DFT results

HSE06 gives Rb2PtC6N6 (P-31m) an electron band mass of 4.03 m_e.